First-principles data

DFT-HSE06 predicts that the (101) surface of VPd3Cu2 (P4/mmm) (13.2 Å film) has a density of states within about 0.2 eV of the Fermi level of 0.465 states/eV per atom.